Simulation summary

Task: estimate the LAK on r2SCAN geometries result for an In atom (bonded to 6 O; to 5 O without the defect; 3.64 Å from the defect) at an O vacancy with one H 2.6 Å away (charge -1; as H on metal; the missing O was bonded to 1 In, 1 Ga and 2 Zn; the metals nearest to the vacant site are Ga at 1.6 Å, In at 1.7 Å, Zn at 2.2 Å, Zn at 2.3 Å and Zn at 3.6 Å) in amorphous oxide with a metal composition of In:Ga:Zn = 2:1:1 (remark: such values missed their lab check, which had only other elements; a learned potential made the glass; metals trap two of the electrons, and in HSE06 such forms are almost never as stable as charge +1).
Answer: ¹¹⁵In NQCC (C_Q) 288 MHz

Q: What does DFT (LDA) give for La-doped polar orthorhombic Hf0.5Zr0.5O2 (Pca2₁) with La on 12.5% of cation sites and charge-compensating vacancies on 3.12% of O sites (on a (001) polar-phase template at -2% epitaxial strain, in its own energetically favored orientation, one Hf14Zr14La4O62 quasirandom configuration) (remark: not checked against measurements)?
A: The minimum pseudocubic lattice parameter is 4.966 Å, the intermediate pseudo-cubic cell parameter is 5.123 Å and the long-axis lattice parameter of the pseudocubic cell is 5.266 Å.

Q: What does harmonic transition-state theory on RPBE//rev-vdW-DF2 give for the reaction Co(Me-amd)2* → Co(Me-amd)* + Me-amd* on Co/Si-terminated CoSi(100) precovered with 14.1 Si per nm² (1.56 nm² cell, Me-amd: N,N'-dimethylacetamidinate) (remark: the surface itself rearranges; the barrier may be far too high, as the path may not begin at the reactant's lowest pose; the saddle is mainly another motion than the bond's breaking; may be too fast, as any rise to the separated fragments isn't counted; DFT didn't follow the whole path)?
A: The log10 of the rate constant of the forward reaction in s⁻¹ at 200 °C is -9.7, the log10 of the rate constant of the forward reaction in s⁻¹ at 300 °C is -6.0 and the log10 of the rate constant of the forward reaction in s⁻¹ at 400 °C is -3.5.

Task: estimate the CCSD(T)//ωB97X-D3(BJ) result for the gas-phase dissociative ionization e⁻ + AsMe2(NHtBu) → AsMe(NHtBu)⁺ + CH3 + 2 e⁻ (remark: not checked against measurements).
Answer: Eth (thermochemical, 0 K) 8.90 eV

Q: What does G0W0@ωB97X-D3(BJ)//ωB97X-D3(BJ) give for gaseous InCl(NMe2) (name: chloro(dimethylamido)indium) (remark: not checked against measurements)?
A: The binding energy of the occupied level numbered 7 from the HOMO, degenerate sets counted once is 14.0 eV, the binding energy of the occupied level numbered 8 from the HOMO, degenerate sets counted once is 14.5 eV, the binding energy of the occupied level numbered 9 from the HOMO, degenerate sets counted once is 14.9 eV, the binding energy of the occupied level numbered 10 from the HOMO, degenerate sets counted once is 15.9 eV, the binding energy of the occupied level numbered 11 from the HOMO, degenerate sets counted once is 16.1 eV and the binding energy of the occupied level numbered 12 from the HOMO, degenerate sets counted once is 16.3 eV.

Q: What does HSE06 on r2SCAN geometries give for a Zn atom (bonded to 4 O; 2.41 Å from the defect) at interstitial H (charge +1; as a hydroxyl; nearest metals Ga at 2.3 Å, Zn at 2.4 Å, Zn at 2.4 Å, Ga at 2.7 Å and Ga at 3.0 Å) in amorphous oxide with a metal composition of In:Ga:Zn = 1:4:1 (remark: such values missed their lab check; a learned potential made the glass)?
A: The electric quadrupole interaction constant C_Q(⁶⁷Zn) is 14.4 MHz.

Task: estimate the RPBE//rev-vdW-DF2 result for the surface reaction TiCl4* + SiH3* ⟶ TiCl3* + SiH3Cl* on the Si/Ti-terminated Ti5Si3(0001) slab (remark: this method puts whole depositions too far uphill; the program warned about an electronic state).
Answer: reaction energy at infinite separation of the adsorbed species -0.64 eV

Q: What does a mean-field microkinetic model on RPBE//rev-vdW-DF2 (worse than guessing on published processes) give for thermal ALD of molybdenum films on Mo(110) from Mo(CH2CHCH2)4, with H2O as the second reactant (doses: 10 Pa for 2 s then 100 Pa for 10 s, with 5 s purges) (remark: this model missed its lab check; the precursor already loosens a ligand as it lands; the model has no sink for the precursor's carbon, so any that stays limits growth; saturation is unsure, as dense layers rebuild the surface; no growth of Mo, with solid Mo2C favoured; that may be false, as this functional puts deposition too far uphill)?
A: The net GPC (Mo, 400 °C) is 0.068 atoms/nm².

Q: What does DD-RSH-CAM give for vanadium (V, which isn't a vacancy) on Si's site in HfSiO4 in I41/amd (remark: less sure for a partly filled d or f shell; this method missed its lab check)?
A: The (+/0) donor level above the valence band is 3.58 eV, the (+/0) donor level below the conduction band is 5.32 eV, the (0/-) acceptor level above the valence band is 4.71 eV, the (0/-) acceptor level below the conduction band is 4.18 eV, the (-/2-) double acceptor level above the valence band is 7.60 eV and the (-/2-) double acceptor level below the conduction band is 1.29 eV.

Task: estimate the rev-vdW-DF2//r2SCAN+rVV10 result for the reaction H2S(g) → SH* + H* (dissociative adsorption; SH goes to the Ga atom and H to the P atom) at two bonded surface atoms (bare Ga and bare P) on pristine (110) facet of GaP (calculated in a cell of 1.25 square nanometers) (remark: r2SCAN+rVV10 missed its lab check on barriers).
Answer: barrier height ΔE‡ referenced to the adsorbed reactant state 0.85 eV, transition-state energy relative to the separated reactants -0.03 eV and backward energy barrier 1.09 eV

Task: estimate the r2SCAN on HSE06 geometries result for Y on Zr's site next to a vacancy of O in monoclinic ZrO2 in P21/c (charge 0, spin 1/2, on the O site with 3 Zr at a mean 2.09 Å, about C1 symmetry, nucleus: Zr with 6 O at 2.05 to 2.27 Å, 3.49 Å from the atom with the most spin) (remark: not checked against measurements).
Answer: ⁹¹Zr nuclear quadrupole coupling constant (NQCC) -45.6 MHz

Q: What does rev-vdW-DF2 give for the band of the antisymmetric Si-O stretch of O bonded to two Si (one mode per cell) at the reacting site after the step O-H* + SiMe3(NEt2) → O-SiMe2(NEt2)* + CH4 on amorphous SiO2 surface with 4.1 OH groups per nm² (cell covering 1.5 square nanometres) (remark: such values missed their lab check in r2SCAN+rVV10; one small patch, and a learned potential made the glass; the product may have lower forms)?
A: The harmonic frequency is 1112 cm⁻¹.

Task: estimate the rev-vdW-DF2 result for the band of the Ge-H stretch of GeH bonded to Ge and two Si (one mode per cell) at the reacting site before the step O-H* + Hf(NMe2)4 → O-Hf(NMe2)3* + HNMe2 on Si0.5Ge0.5(100), with OH on each dimer's Si and H on its Ge, on alternate sides of the row (1.2 nm² cell) (remark: not checked against measurements; one random arrangement of the alloy).
Answer: out-of-plane IR intensity per cell 32 km/mol

Q: What does HSE06 on r2SCAN+rVV10 geometries give for a 6-layer stack of MoS2 in AbA BcB CaC AbA CaC BcB stacking (sites lettered from the bottom, anions in capitals) (remark: not checked against measurements)?
A: The layer-projected weight of the valence band maximum (VBM) on layer 6 from the bottom is 3 %, the energy of the conduction band bottom at K with the top-side vacuum level set to zero is -4.266 eV, the layer 1 character of the conduction-band minimum (bottom layer = 1) is 100 %, the layer 2 character of the conduction-band minimum (bottom layer = 1) is 0.00 %, the layer 3 character of the conduction-band minimum (bottom layer = 1) is 0.00 % and the layer 4 character of the conduction-band minimum (bottom layer = 1) is 0.00 %.

Q: What does HISS give for O vacancy in the vicinity of the a-SiO2/a-Y2O3 interface (1.3 Å into the amorphous Y2O3 from interface 1, total charge 0, reaction: among the atoms of the O vacancy + H2, a step that breaks Y-O, Y-H, Y-O and Y-H and forms Y-H, Y-O, Y-H and Y-H) (remark: one path at one site in one model; a more direct path may be much lower; an end point may not be fully relaxed; more than one step, with one saddle converged; the path dips below its end; not checked against measurements)?
A: The barrier height for the reverse reaction is 1.34 eV.

Task: estimate the harmonic transition-state theory on rev-vdW-DF2 result for Cl loss from cyclic CH(SiCl3)CHCHCHCH* to cyclic CH(SiCl2)CHCHCHCH* and adsorbed Cl on Si-terminated Mo5Si3(110) (remark: this method missed its lab check on barriers).
Answer: log10 of the rate constant of the forward reaction in s⁻¹ at 200 °C 2.8, log10 of the rate constant of the forward reaction in s⁻¹ at 300 °C 4.6, log10 of the rate constant of the forward reaction in s⁻¹ at 400 °C 5.8, log10 of the reverse rate constant in s⁻¹ at 300 °C, per site at unit coverages -6.4 and log10 of the reactive uptake coefficient per gas-surface collision at T = 300 °C -0.5

Q: What does harmonic transition-state theory on r2SCAN+rVV10//rev-vdW-DF2 give for bond scission in Mo(CO)5* to give Mo(CO)4* and CO* on a β-Mo2N(001) slab terminated by Mo and N atoms (remark: the same calculation in rev-vdW-DF2 missed its lab check on barriers; only an estimate, as no saddle converged)?
A: The log10 of the rate constant of the forward reaction in s⁻¹ at 200 °C is 12.1, the log10 of the rate constant of the forward reaction in s⁻¹ at 300 °C is 12.1 and the log10 of the rate constant of the forward reaction in s⁻¹ at 400 °C is 12.1.

Task: estimate the hybrid DFT (HSE06) result for a La substitutional on Zr adjacent to a Ti substitutional on Hf in hafnium zirconium oxide HfZrO4 in Pc, No. 7 (polar orthorhombic phase, Hf and Zr in alternate (001) planes, charge -2, spin 1/2, about C1 symmetry, nucleus: O with 1 Ti at 1.92 Å, 1 Hf at 2.03 Å and 1 La at 2.40 Å, 1.92 Å from the atom with the most spin).
Answer: l = 1 component of the spin population in the atom's PAW sphere -0.010 electrons

Q: What does optB86b-vdW give for a parallel bilayer of Bi2Te3 in AbCaB AbCaB stacking (stacking listed bottom to top, anions in uppercase) (remark: not checked against measurements)?
A: The calculated Eg is 0.7 eV.

Task: estimate the r2SCAN+rVV10 on r2SCAN geometries result for an extra Mo atom in amorphous SiO2 of ordinary density, built by bond switching (charge 0, mean over cells' lowest sites) (remark: not checked against measurements; the glass is a bond-switching model).
Answer: heat of solution relative to bulk Mo 4.71 eV and solution energy with a gas-phase Mo atom as reference -1.27 eV

Q: What does HSE06 on r2SCAN geometries give for an H atom (neighbours Ga at 1.52 Å (which has 3 O); nearest O at 2.44 and 2.44 Å) at interstitial H (charge -1; as H on metal; nearest metals Ga at 1.5 Å, Ga at 2.6 Å, Ga at 2.7 Å, In at 2.8 Å and Ga at 3.1 Å) in a-InGaO (In:Ga = 1:5) (remark: such values missed their lab check, which had only other elements; a learned potential made the glass; usually not the lowest form at this charge; includes a lasting rearrangement of the glass)?
A: The ²H quadrupole coupling constant C_Q is 0.090 MHz and the EFG tensor asymmetry is 0.08.

Q: What does DFT (r2SCAN) give for an O atom (bonded to 3 In and 1 Zn; 3.94 Å from the defect) at an O vacancy with one H 2.4 Å away (charge -1; as H on metal; the missing O was bonded to 1 In and 2 Zn; the metals nearest to the vacant site are Zn at 1.5 Å, Zn at 1.6 Å, In at 2.4 Å, Zn at 2.8 Å and Zn at 2.9 Å) in amorphous oxide with a metal composition of In:Ga:Zn = 5:1:6 (remark: such values missed their lab check; a learned potential made the glass; it may ionize in a larger cell; metals trap two of the electrons, and in HSE06 such forms are almost never as stable as charge +1)?
A: The electric quadrupole coupling constant C_Q of the O-17 nucleus is 2.52 MHz and the EFG tensor asymmetry is 0.46.

Q: What does hybrid DFT (HSE06) give for a Co substitutional on Ti in anatase (TiO2) (charge +2, spin 3/2, about C1 symmetry, nucleus: O with 1 Co at 1.83 Å and 2 Ti at 2.16 to 2.32 Å, 1.83 Å from the atom with the most spin) (remark: a lower, rearranged state exists)?
A: The principal component of A(¹⁷O) with the smallest absolute value is 21.4 MHz, the intermediate-magnitude principal value of the ¹⁷O hyperfine tensor is 23.2 MHz, the principal component of A(¹⁷O) with the largest absolute value is -107 MHz and the core-polarization contribution to the ¹⁷O isotropic hyperfine coupling constant is 37.0 MHz.

Task: estimate the PBEsol ΔSCF on r2SCAN+rVV10 geometries result for an N atom (in C6H18N3Ti; bonded to 2 C and Ti, and to Cu of the surface) of the adsorbed product of the step Ti(NMe2)4 → Ti(NMe2)3* + NMe2* on bare Cu(100) (coverage 0.99 per nm²) (remark: not checked against measurements; the product may have lower forms).
Answer: N 1s binding energy shift with respect to N bound to 2 C and one Ti in gas-phase TDMAT (work function of the adsorbate-free surface added) 0.32 eV

Q: What does PBEsol on rescaled r2SCAN geometries give for interstitial P in AuAl2 in Fm-3m (most stable site, P takes a site of Au and pushes that atom out, P next to 8 Al, host Au displaced off the lattice sites, P taken from P2 gas) (remark: not checked against measurements; the lowest interstitial has a host atom off its site, which may take a high barrier to reach; in the undisturbed crystal it would dissolve less, bind to vacancies more strongly and perhaps move faster)?
A: The E_sol (no ZPE) is 0.43 eV and the energy of dissolution (r2SCAN ZPVE included) is 0.44 eV.

Task: estimate the HISS result for the F-decorated V_O near the interface between SiO2 and GaN(1-100) (in the amorphous SiO2, 0.7 Å away from interface 1) (remark: one site in one model; not checked against measurements).
Answer: passivation reaction energy relative to F2 molecules, with the Fermi level at GaN midgap (negative if exothermic) -5.25 eV and passivation ΔE (exothermic negative) for reaction with HF giving off 1/2 H2, Fermi level at gap center of GaN -2.21 eV

Task: estimate the DFT (r2SCAN) result for an O vacancy in the near-interface region of the SiO2/4H-SiC stack with polar interfaces, model 4 (5.1 Å into the amorphous SiO2 from interface 1, the Si face, (0001), of 4H-SiC against SiO2, total charge 0, reaction: Si-Si + a free H atom → Si• + H-Si, or a bridge of H) (remark: one path at one site in one model; may include a change elsewhere in the stack; the start is hardly a minimum; only H's modes are counted; not checked against measurements).
Answer: zero-point energy correction to the forward activation energy, with hydrogen -0.007 eV, zero-point energy of the transition state minus that of the reactant state, with deuterium -0.005 eV, ΔE_ZPE,rev (H) -0.207 eV, ZPE(transition state) − ZPE(final state) for deuterium -0.147 eV, zero-point energy contribution to ΔE of reaction, with hydrogen 0.200 eV and zero-point vibrational energy (ZPVE) correction to the energy of reaction, deuterium case 0.142 eV

Task: estimate the HSE06 on r2SCAN+rVV10 geometries result for In-doped polar orthorhombic ZrO2 (Pca2₁) with In on 6.25% of cation sites and charge-compensating vacancies on 1.56% of O sites ((001) layer under equibiaxial strain of -2%, one Zr30In2O63 special quasi-random cell, domain-wall-free switching through Pbcm with oxygen displaced across the cation layers).
Answer: calculated Eg (at the transition state) 4.8 eV

Task: estimate the PBEsol ΔSCF on r2SCAN+rVV10 geometries result for a C atom (bonded to H and 2 C; one of 3 alike) of intact adsorbed pyridine on clean hexagonal La2O3(0001) (adsorbate coverage of 0.83 per nm²) (remark: not checked against measurements; a little less sure, as it converged slowly).
Answer: C 1s XPS binding-energy shift relative to C bonded to H and 2 C in pyridine vapour, averaged over 3 such atoms -0.55 eV

Task: estimate the optB88-vdW//rev-vdW-DF2 result for the reaction SiH2I2* → SiH2I* + I* on Si-terminated C54-TiSi2(111) precovered with 10.3 Cl per nm² (1.36 nm² cell) (remark: the same calculation in rev-vdW-DF2 missed its lab check on clean surfaces' barriers; the surface itself rearranges; the layer rearranges into a lower form than its reference; the layer has a lower arrangement that the search missed; the barrier may be too high, as the path starts above the reactants' lowest state; counts from the reactant's rearranged layer; the top may be too high, as its layer is in a higher form than the reactant's; may include a further rebuilding of the surface; no saddle was found on the path).
Answer: maximum energy along the proposed reaction path, relative to the adsorbed reactant 2.39 eV

Q: What does ωB97M-V with measured sublimation enthalpies and rev-vdW-DF2's formation energy of the solid give for the reaction Ru(acac)3(g) + 7 AlH3(N(CH3)3)(g) → RuAl6(s) + AlH2(acac)(g) + 7 N(CH3)3(g) + 2 CH3CHCH2(g) + 4 CO(g) + 21/2 H2(g) (acac: acetylacetonate) (remark: this method missed its lab check)?
A: The enthalpy of reaction at 298 K is 0.48 eV.

Q: What does DFT (r2SCAN) give for the recoil ejection of O from the surface of initially adsorbate-free Al(111) slab with O added at an areal density of 4.8 nm⁻² (0.83 nm² slab at 0 K, O launched along the outward normal from 0.01 Å below the top atom, 3 bonds to substrate Al) (remark: this method missed its lab check on differences between elements' cohesive energies)?
A: The energy cost of removing a neutral oxygen atom with all atomic positions fixed is 7.83 eV.